First-principles data

Within PBEsol, the (10-10) surface of Pt2PdSn6 (P-3m1) (11.8 Å film) is found to have a surface energy per unit area of 0.9 J m-2.

Within GAM, the (010) face of orthorhombic GaMgPd (Pnma) (6.3 Å thin film) (remark: doubtful: it includes the strain energy of another functional's geometry) is found to have a surface energy per unit area of 1.0 J m-2.

The (10-10) surface of Y3AuAl3Si2 (P-62m) (17.9 Å film) was studied in HSE06 (remark: doubtful: it includes the strain energy of another functional's geometry), where its surface energy per unit area equals 1.1 J m-2.

Within HISS, the (101) face of tetragonal CuSr2 (I4/mcm) (10.3 Å thin film) (remark: doubtful: it includes the strain energy of another functional's geometry) is found to have a surface energy per unit area of 0.4 J m-2.

Within r2SCAN+rVV10, the (110) face of tetragonal Al5Ni4Rh (P4/mmm) (4.1 Å thin film) (remark: doubtful: it includes the strain energy of another functional's geometry) is found to have a surface energy per unit area of 2.1 J m-2.

The (001) face of cubic AgAl (Fd-3m) (6.0 Å thin film) was studied in HSE06 (remark: doubtful: it includes the strain energy of another functional's geometry), where its surface energy per unit area equals 1.0 J m-2.

Within PBEsol, the (001) surface of NpS (Fm-3m) (5.4 Å film) is found to have a surface energy per unit area of 1.1 J m-2.

The (110) face of tetragonal Co2IrTi3 (P4/mmm) (8.3 Å thin film) was studied in r2SCAN (remark: doubtful: it includes the strain energy of another functional's geometry), where its surface energy per unit area equals 2.1 J m-2.

The (100) face of tetragonal CuSn4 (P4/nbm) (6.3 Å thin film) was studied in PBEsol, where its surface energy per unit area equals 0.4 J m-2.

Within MACE-MPA-0+D3(BJ) (machine-learned potential), the (110) face of wolframite-type scandium orthoniobate (P2/c) (11.0 Å thin film) is found to have a surface energy per unit area of 1.7 J m-2.

Within PBEsol, the (010) face of monoclinic C6Hf5Ta (C2/m) (9.7 Å thin film) is found to have a surface energy per unit area of 3.8 J m-2.

The (100) surface of NbGeAs (P4/nmm) (8.9 Å film) was studied in r2SCAN+D3(BJ), where its surface energy per unit area equals 2.0 J m-2.